SiH₂I₂ adsorbed on the Ni/Si-terminated NiSi(111) surface by rev-vdW-DF2 (remark: some starts fell apart, so it may be short-lived) → adsorption-induced change in zero-point energy 0.01 eV, q_ads (Bader) 0.07 e, adsorbate-induced work function change, one adsorbate per 1.16 nm² -0.60 eV, maximum harmonic vibrational wavenumber of the adsorbate 2184 cm^-1
AlH3(N(CH3)3) adsorbed on Mo(110) by rev-vdW-DF2 (remark: some starts fell apart, so it may be short-lived) → adsorption-induced change in zero-point energy 0.04 eV, q_ads (Bader) 0.00 e, adsorbate-induced work function change, one adsorbate per 1.12 nm² -1.88 eV, maximum harmonic vibrational wavenumber of the adsorbate 3047 cm^-1
adsorbed SiI₃OH on Si-terminated Mo₃Si(110) by rev-vdW-DF2 → adsorption-induced change in zero-point energy 0 eV, q_ads (Bader) -0.56 e, adsorbate-induced work function change, one adsorbate per 1.35 nm² -0.07 eV, maximum harmonic vibrational wavenumber of the adsorbate 3684 cm^-1
cyclic surface species [CH₂CH₂CH₂CHCH] on the Al termination of RuAl(100) by rev-vdW-DF2 → adsorption-induced change in zero-point energy -0.04 eV, q_ads (Bader) -1.49 e, adsorbate-induced work function change, one adsorbate per 1.07 nm² 0.31 eV, maximum harmonic vibrational wavenumber of the adsorbate 2971 cm^-1
IrCl(CO)3 adsorbed on Ir(111) by rev-vdW-DF2 → adsorption-induced change in zero-point energy -0.01 eV, q_ads (Bader) -0.40 e, adsorbate-induced work function change, one adsorbate per 1.03 nm² 0.03 eV, maximum harmonic vibrational wavenumber of the adsorbate 2023 cm^-1
CH₃CHNH(ads) on Rh(111) by rev-vdW-DF2 → adsorption-induced change in zero-point energy 0.03 eV, q_ads (Bader) -0.26 e, adsorbate-induced work function change, one adsorbate per 1.01 nm² -0.70 eV, maximum harmonic vibrational wavenumber of the adsorbate 3300 cm^-1
SiI₄/TiSi(210) (Si termination, lattice parameters b < c < a) by rev-vdW-DF2 (remark: an adsorbate has partly split; some starts fell apart, so it may be short-lived) → adsorption-induced change in zero-point energy -0.02 eV, q_ads (Bader) -1.23 e, adsorbate-induced work function change, one adsorbate per 0.97 nm² 0.19 eV, maximum harmonic vibrational wavenumber of the adsorbate 254 cm^-1
CH₂CHCCH adsorbed on Si-terminated IrSi(011) (axes b < a < c) by rev-vdW-DF2 → adsorption-induced change in zero-point energy 0.07 eV, q_ads (Bader) -1.45 e, adsorbate-induced work function change, one adsorbate per 1.57 nm² -0.33 eV, maximum harmonic vibrational wavenumber of the adsorbate 3017 cm^-1
adsorbed cyclo[C(CH₂CH₃)CH₂CH₂CH₂CH] on the Ru/Si-terminated CsCl-type RuSi(110) surface by rev-vdW-DF2 → adsorption-induced change in zero-point energy 0 eV, q_ads (Bader) -0.10 e, adsorbate-induced work function change, one adsorbate per 0.97 nm² -1.02 eV, maximum harmonic vibrational wavenumber of the adsorbate 3037 cm^-1
H₂ adsorbed on the Al/Rh-terminated RhAl(110) surface by rev-vdW-DF2 → adsorption-induced change in zero-point energy 0.09 eV, q_ads (Bader) -0.04 e, adsorbate-induced work function change, one adsorbate per 1.01 nm² -0.22 eV, maximum harmonic vibrational wavenumber of the adsorbate 2250 cm^-1
H₂ adsorbed on the Al/Ni-terminated NiAl(110) surface by rev-vdW-DF2 → adsorption-induced change in zero-point energy 0.03 eV, q_ads (Bader) -0.02 e, adsorbate-induced work function change, one adsorbate per 0.94 nm² 0.00 eV, maximum harmonic vibrational wavenumber of the adsorbate 4267 cm^-1
adsorbed SiH₂I₂ on Si-terminated CoSi₂(111) by rev-vdW-DF2 → adsorption-induced change in zero-point energy 0.01 eV, q_ads (Bader) 0.03 e, adsorbate-induced work function change, one adsorbate per 1.12 nm² -0.30 eV, maximum harmonic vibrational wavenumber of the adsorbate 2187 cm^-1